Calculated properties

With hybrid DFT (HSE06), we obtain for Bi$_4$CuAu$_4$ in I$\bar{4}$2m, no. 121 (P = 4 GPa) a density of states N(E) averaged over approximately E$_F$ ± 0.2 eV of 0.382 states/eV per atom.
With BEEF-vdW, we obtain for Ti$_2$S$_3$ in R$\bar{3}$, no. 148 (under uniaxial strain of -1.5% in the [11$\bar{2}$0] direction) a density of states N(E) averaged over approximately E$_F$ ± 0.2 eV of 0.640 states/eV per atom.
With DFT (PBEsol), we obtain for Al$_3$Cu$_4$PtNi$_2$ in P3m1, no. 156 (P = 4 GPa) a density of states N(E) averaged over approximately E$_F$ ± 0.2 eV of 0.396 states/eV per atom.
Calculations on VS2 in P63mc with rev-vdW-DF2 yield a density of states N(E) averaged over approximately E$_F$ ± 0.2 eV of 0.733 states/eV per atom.
With optPBE-vdW, we obtain for Co$_2$Fe$_4$SiGe in P$\bar{4}$m2, no. 115 ([001]–[100] shear strain: +2.25%) a density of states N(E) averaged over approximately E$_F$ ± 0.2 eV of 0.423 states/eV per atom, a DOS spin polarization near E$_F$ of 43.48 % and a maximum atom-resolved spin moment of 2.648 μB.
Calculations on Sn$_7$C$_3$ in Cm, no. 8 with DFT (PBEsol) (remark: doubtful) yield a density of states N(E) averaged over approximately E$_F$ ± 0.2 eV of 0.213 states/eV per atom.
With DFT (r2SCAN), we obtain for ZnHg$_2$CdO$_4$ in Cmmm, no. 65 a density of states N(E) averaged over approximately E$_F$ ± 0.2 eV of 0.141 states/eV per atom.
Calculations on Ag$_2$Nb in Immm, no. 71 (in the NbPd$_2$ lattice) with MS-PBEl yield a density of states N(E) averaged over approximately E$_F$ ± 0.2 eV of 0.548 states/eV per atom and a ⟨v$_F$⟩ of 4.176 10⁵ m/s.
With DFT (LDA), we obtain for TiCr5Ga2 in P-4m2 (+1.5% uniaxial strain along [100]) a density of states N(E) averaged over approximately E$_F$ ± 0.2 eV of 0.802 states/eV per atom.
Calculations on SnSiP$_2$ in I$\bar{4}$2d, no. 122 with DFT (r2SCAN) yield a density of states N(E) averaged over approximately E$_F$ ± 0.2 eV of 0.118 states/eV per atom.
Calculations on Pt2In in P63/mmc with PBEsol+SOC yield a density of states N(E) averaged over approximately E$_F$ ± 0.2 eV of 0.337 states/eV per atom.
With OFR2, we obtain for Ag$_6$Co in R$\bar{3}$m, no. 166 a density of states N(E) averaged over approximately E$_F$ ± 0.2 eV of 0.774 states/eV per atom, a DOS spin polarization near E$_F$ of -62.72 % and a maximum atom-resolved spin moment of 1.815 μB.
With DFT (PBEsol), we obtain for FeNi2Te4 in C2/m (-0.5% biaxial strain in the (100) plane) a density of states N(E) averaged over approximately E$_F$ ± 0.2 eV of 0.799 states/eV per atom, a DOS spin polarization near E$_F$ of -5.79 %, a maximum atom-resolved spin moment of 0.215 μB, an energy difference ΔE with respect to the unstrained lattice of 0.445 meV per atom and an average in-plane stress (σ$_{xx}$ + σ$_{yy}$)/2 (tensile > 0) of -0.769 GPa.
With DFT (PBEsol), we obtain for PbAu$_5$Ge in P4/mmm, no. 123 a density of states N(E) averaged over approximately E$_F$ ± 0.2 eV of 0.331 states/eV per atom, a Voigt–Reuss–Hill shear modulus of 7.92 GPa, a Young's modulus (Voigt–Reuss–Hill average) of 23.21 GPa, an elastic tensor component C$_{11}$ of 123.9 GPa, an elastic tensor component C$_{12}$ of 101.5 GPa and an elastic tensor component C$_{13}$ of 101.8 GPa.
Calculations on Ta2Nb2CN3 in Cm with HSEsol yield a density of states N(E) averaged over approximately E$_F$ ± 0.2 eV of 0.256 states/eV per atom.
Calculations on Ti$_2$S$_2$SeTe in Pm, no. 6 with OFR2 yield a density of states N(E) averaged over approximately E$_F$ ± 0.2 eV of 0.598 states/eV per atom.